First-principles data

OFR2 predicts that RbMoSeO₆ [P312, no. 149] has a volume per atom of 15.7 Å³ per atom.
DFT (r2SCAN) gives the cadmium platinum tin oxide CdPtSn₂O₆ [Cmmm, no. 65] (under uniaxial strain of -1.5% in the [001] direction) a maximum first-shell bond length around oxygen of 2.342 angstrom and a mean transverse normal strain of 0.368 %.
DFT (r2SCAN) predicts that the cadmium indium tin oxide CdIn₂SnO₆ [R3, no. 146] ([11̄00] axis strained by +3%, remaining dimensions unchanged) has a wavenumber of the lowest-lying optical phonon at the Brillouin zone centre (negative if imaginary) of 97.95 1/cm, an average ε∞ of 4.585 and a zero-frequency electronic refractive index (directional average) of 2.141.
DFT (r2SCAN) gives the lanthanum titanium arsenide LaTiAs [P4/nmm, no. 129] a formation energy from the elements of -1.07 eV/atom.
DFT (r2SCAN) gives MgCd4O5 [I4/m] (+2% biaxial strain in the (100) plane, other dimensions held) (remark: doubtful: two programs disagree under PBEsol) a strain energy Es of 9.746 meV/atom.
DFT (r2SCAN) gives Ta₂NbWRu₂ intermetallic [Cmmm, no. 65] (under uniaxial strain of +3% in the [001] direction) a length of lattice vector a of 4.415 angstrom, a unit-cell edge length b of 13.44 angstrom, a lattice constant c of 3.283 angstrom, a volumetric mass density of 14.34 g/cm³, a mean NN distance of 2.749 angstrom and a minimum first-shell distance around Ru of 2.747 angstrom.
DSH predicts that InGa₃Te₃Se [P3m1, no. 156] (ε_biax = -0.75% in the (0001) plane) has a calculated band gap of 1.46 eV.
DFT-PBEsol gives Pb₃ZnSTe₃ [R3m, no. 160] (in the unit cell of Pb₃CdSTe₃) (remark: doubtful: the gap is so narrow that the bands may be crossed or inverted) a calculated band gap of 0.08 eV.
optB88-vdW gives ZnLa2 [C2/c] a calculated band gap of 0.00 eV.
hybrid DFT (HSE06) gives Pd₃InSnBi intermetallic [R3, no. 146] a wavenumber of the lowest-lying optical phonon at the Brillouin zone centre (negative if imaginary) of 46.38 1/cm.
hybrid DFT (HSE06) predicts that Ag₂CuSbTe₄ [I4̄2m, no. 121] has a formation energy from the elements of -0.11 eV/atom.
r2SCAN+D3(BJ) gives In₃Ga₃SSe₅ [Cm, no. 8] an effective mass of electrons of 0.16 m₀.